First-principles data

| Compound | Symmetry | System | Functional | Remark | Result |
|---|---|---|---|---|---|
| tetragonal Ag1 Bi1 Ca1 | P4/nmm | - | PET-OMat-S (machine-learned potential) | - | shear modulus (Hill average) 15.32 GPa; Young's modulus (Hill average) 40.60 GPa; elastic constant C11 69.00 GPa; elastic constant C12 13.62 GPa; elastic constant C13 30.67 GPa; elastic constant C33 62.12 GPa |
| triclinic C11H24Cl6Al2Te2 | P-1 | - | HSE06+D3 | - | calculated band gap 5.26 eV |
| trigonal In1 S1 Sb1 Se2 | P3m1 | +1% uniaxial strain along [11-20], other dimensions held | HSE06+D3(BJ) | - | calculated smallest direct gap 0.900 eV; hole mass (harmonic mean over directions) 0.538 m_e; median energy of the optical transitions 3.690 eV |
| tetragonal Lu1 N1 O1 V1 | P4/mmm | - | WC | doubtful: it includes the strain energy of another functional's geometry | energy of formation -2.04 eV/atom |
| orthorhombic Co4 Ir3 | Imm2 | - | HSE06 | not the ground state | net moment 1.34 μB/atom |
| NiWO4 | P2/c | +1.5% uniaxial strain along [010] | PET-OMat-S (machine-learned potential) | - | energy relative to the unstrained cell 1.376 meV/atom; uniaxial stress, positive in tension 2.564 GPa |
| orthorhombic Ge1 Hf2 O8 Ti1 | Cmmm | - | SG4 | - | hole mass (harmonic mean over directions) 1.826 m_e; shear modulus (Hill average) 111.0 GPa; Young's modulus (Hill average) 286.4 GPa; Poisson's ratio (Hill average) 0.290; longitudinal speed of sound in a polycrystal 7.064 km/s |
| monoclinic Co1 Ni6 Pt1 Si8 | Pm | -1% biaxial strain in the (001) plane | GFN1-xTB (tight binding) | doubtful: it relaxed to a cell whose proportions differ from the given one's by over 8% | volume 13.8 Å³/atom |
| monoclinic Bi4 Sb2 Se9 | Cm | - | M05-2X | - | calculated smallest direct gap 2.667 eV |
| tetragonal Co2 Ga2 Ir1 Mn2 Pd1 | P-4m2 | - | TASK | - | calculated band gap 0.00 eV |
| cubic Ag3 La3 Sb4 | I-43d | - | PET-OMat-S (machine-learned potential) | - | shear modulus (Hill average) 33.69 GPa; Young's modulus (Hill average) 85.94 GPa; elastic constant C11 105.0 GPa; elastic constant C12 43.13 GPa; elastic constant C44 35.65 GPa; Poisson's ratio (Hill average) 0.275 |
| MgMn6Se5Te2 | R3m | - | PBEsol | - | net moment 2.11 μB/atom |
| Au5In | P4/mmm | - | r2SCAN+rVV10 | - | density of states within about 0.2 eV of the Fermi level 0.331 states/eV per atom |
| monoclinic Ag2 S2 Si1 Te2 Zn1 | Pm | - | r²SCAN | doubtful: the gap is so narrow that the bands may be inverted | mean electron mass 0.17 m_e |
| trigonal F2 Fr3 H1 | P-3m1 | - | HSEsol | - | mean electron mass 0.37 m_e |
| orthorhombic La1 Pd2 Rh1 Si3 Y2 | Amm2 | - | LDA | - | volume 18.2 Å³/atom |